We ran MACE-MPA-0 (machine-learned potential) on ZrPdSn (space group P63mc, hexagonal) and found that its elastic stiffness c44 is 65.28 GPa, its ν_VRH is 0.294, its polycrystalline longitudinal sound velocity is 4.383 km s⁻¹, its transverse wave speed cT in a polycrystalline solid is 2.366 km s⁻¹ and its θD from elastic constants is 287.7 K.

When CaZnGeS4 (space group I-4) is calculated with PET-OMat-S+D3(BJ) (machine-learned potential), the elastic stiffness c44 is 23.92 GPa, the ν_VRH is 0.284, the polycrystalline longitudinal sound velocity is 4.473 km s⁻¹, the transverse wave speed cT in a polycrystalline solid is 2.457 km s⁻¹ and the θD from elastic constants is 293.0 K.

When ZnSnBi2 (space group I-42d) is calculated with PET-OMat-S (machine-learned potential), the elastic stiffness c44 is 20.85 GPa, the ν_VRH is 0.316, the polycrystalline longitudinal sound velocity is 2.802 km s⁻¹, the transverse wave speed cT in a polycrystalline solid is 1.453 km s⁻¹ and the θD from elastic constants is 146.1 K.

We ran PET-OMat-S (machine-learned potential) on ordered Cd0.4Hg0.4Zn0.2S (space group R3m, rhombohedral) and found that its elastic stiffness c44 is 16.35 GPa, its ν_VRH is 0.346, its polycrystalline longitudinal sound velocity is 3.729 km s⁻¹, its transverse wave speed cT in a polycrystalline solid is 1.809 km s⁻¹ and its θD from elastic constants is 206.3 K.

We ran SevenNet-l3i5 (machine-learned potential) on ordered In0.6Al0.4As0.2Sb0.8 (space group R3m, rhombohedral) and found that its elastic stiffness c44 is 13.08 GPa, its ν_VRH is 0.338, its empirically estimated Vickers hardness is 2.357 GPa, its polycrystalline longitudinal sound velocity is 3.610 km s⁻¹, its transverse wave speed cT in a polycrystalline solid is 1.787 km s⁻¹ and its θD from elastic constants is 186.9 K.

When Al4B2As3Sb3 (space group P3m1, trigonal) is calculated with PET-OMat-S (machine-learned potential), the elastic stiffness c44 is 27.68 GPa, the ν_VRH is 0.306, the empirically estimated Vickers hardness is 4.105 GPa, the polycrystalline longitudinal sound velocity is 4.794 km s⁻¹, the transverse wave speed cT in a polycrystalline solid is 2.534 km s⁻¹ and the θD from elastic constants is 294.3 K.

We ran PET-OMAD-S (machine-learned potential) on La6MoSe12 (space group R-3, rhombohedral) and found that its elastic stiffness c44 is 12.51 GPa, its ν_VRH is 0.325, its polycrystalline longitudinal sound velocity is 2.898 km s⁻¹, its transverse wave speed cT in a polycrystalline solid is 1.477 km s⁻¹ and its θD from elastic constants is 161.9 K.

We ran PET-OMAD-S (machine-learned potential) on Sc2PAs (space group R-3m) and found that its elastic stiffness c44 is 74.22 GPa, its ν_VRH is 0.246, its polycrystalline longitudinal sound velocity is 6.161 km s⁻¹, its transverse wave speed cT in a polycrystalline solid is 3.574 km s⁻¹ and its θD from elastic constants is 442.8 K.